DFT results

Q: What does B3LYP-D3(BJ) saddle energies with OrbMol vibrations in transition-state theory give for GeH2Me(OMe), 250 °C?
A: The log10 of the selectivity toward oxide is 2.48.

Q: What does B3LYP-D3(BJ) energies with OrbMol vibrations in transition-state theory give for the trimethylsilyl compound Me3Si–N(CC(F)(F)F)CC(F)(F)F at 220 °C?
A: The log10 of the selectivity toward oxide is 6.42.

Task: estimate the B3LYP-D3(BJ) energies with OrbMol vibrations in transition-state theory result for SiMe(iPr)(NMe2)2, 240 °C.
Answer: log10 of the selectivity toward oxide 9.09

Q: What does B3LYP-D3(BJ) saddle energies with OrbMol vibrations in transition-state theory give for BMeCl(OCH2CF3), 375 °C?
A: The log10 of the selectivity toward oxide is -2.94.

Task: estimate the B3LYP-D3(BJ) energies with OrbMol vibrations in transition-state theory result for B(iPr)Cl2, 100 °C.
Answer: log10 of the selectivity toward oxide -5.30

Task: estimate the B3LYP-D3(BJ) energies with OrbMol vibrations in transition-state theory result for SiMe2(NCC(F)F)2, 150 °C.
Answer: log10 of the selectivity toward oxide 10.1

Task: estimate the B3LYP-D3(BJ) energies with OrbMol vibrations in transition-state theory result for bis(dimethylamino)dimethylgermane at 150 °C.
Answer: log10 of the selectivity toward oxide 12.7

Q: What does B3LYP-D3(BJ) energies with OrbMol vibrations in transition-state theory give for H2Ge(NMe2)2 at 100 °C?
A: The log10 of the selectivity toward oxide is 8.70.